Computed values

crystal, system, functional, remark, result
diamond cubic Si, "vacancy–indium defect pair (V_Si–In_Si), ground-state configuration along the migration path", HSE06, the same calculation in r2SCAN missed its lab check, "P_min (q = 0), lowest principal value of the elastic dipole tensor P_ij (P > 0 for expansion) -17.1 eV; intermediate eigenvalue of the elastic dipole tensor in charge state 0 (positive for lattice expansion) -5.3 eV; highest principal component of the elastic dipole tensor, P_max (charge state 0, positive for expansion of the host) 0.4 eV"
amorphous SiO2 surface bearing 4.1 OH groups per nm², "reaction O-[C4H12NSi]* + Hf(NEtMe)4 → O-Hf(NEtMe)3* + [C4H12NSi]NEtMe (Hf(NEtMe)4 = tetrakis(ethylmethylamido)hafnium) at a full inhibitor layer of bis(dimethylamino)dimethylsilane (bound by SiMe2(NMe2)2 + H* → SiC4H12N* + C2H7N; 2.1 per nm²), A = 1.45 nm², P = 10 Pa", transition-state theory on HSE06-D3(BJ)//r²SCAN+rVV10, not checked against measurements; an unconfirmed saddle; one patch of a glass that a learned potential made; the separated products may be too high; the slab has a lower form; with estimated vibrations, "base-10 logarithm of the per-site net rate in s⁻¹ at 150 °C, assuming no competing reactions -29.2; base-10 logarithm of the per-site net rate in s⁻¹ at 250 °C, assuming no competing reactions -25.1; base-10 logarithm of the per-site net rate in s⁻¹ at 350 °C, assuming no competing reactions -22.4"
amorphous InGaZnO4 (cooled at 270 K/ps), "In atom (with a share of the trapped electrons; neighbours O at 2.17, 2.22, 2.28 and 2.42 Å; nearest metal Zn at 2.64 Å; 1.41 Å from the defect) at an O vacancy (charge 0; the missing O was bonded to 2 In and 2 Zn; nearest metals In at 1.4 Å, Zn at 2.0 Å, Zn at 2.0 Å, Zn at 3.3 Å and Ga at 3.3 Å)", r²SCAN, not checked against measurements; a learned potential made the glass; the structure isn't a minimum in HSE06; includes a lasting rearrangement of the glass; with the core hole its sign may differ, "initial-state In 1s core-level binding energy shift relative to the In average in the defect-free film 0.38 eV; In 1s binding energy shift in the initial-state approximation, relative to the same atom without the defect 0.47 eV"
monoclinic HfO2, "substitutional sulfur on the oxygen site (S_O), O site surrounded by 3 Hf atoms averaging 2.08 Å away, m_tot(q = +6) = 0 μB, m_tot(q = +5) = 1 μB, q = +6 not in its ground-state configuration", r²SCAN, it has rearranged away from the named sites; the same atoms are lower as another defect; one charge is never the lowest (negative U); an unsure charge correction; this method missed its lab check, (+6/+5) CTL above the VBM 0.05 eV; (+6/+5) CTL below the CBM 4.53 eV
Ru(0001)-(2×2) with 0.25 ML of O in hcp sites, "C atom (bonded to 3 H and C; one of 3 alike) of intact adsorbed (2,4-dimethylpentadienyl)(ethylcyclopentadienyl)ruthenium, θ = 0.99 nm⁻²", r²SCAN on r²SCAN+rVV10 geometries, -, ground-state Bader charge of C 0.01 e; highest minus lowest initial-state C 1s core-level shift (CLS) among like atoms 0.44 eV
reaction Mo(C6H6)2* → Mo(cyclo[CCHCHCHCHCH])(C6H6)* + H* on Mo(110) precovered with 4.6 O per nm², A = 1.75 nm², RPBE//rev-vdW-DF2, -, transition-state energy relative to the adsorbed reactant 0.78 eV; difference in gas-referenced transition-state energy between the covered and clean surfaces (covered − clean) 0.30 eV
Cl⁺ elimination from PdOCl⁺ in vacuum to yield PdO, -, ωB97M-V//ωB97X-D3(BJ), not checked against measurements; spin-contaminated, ΔE of dissociation at 0 K 5.23 eV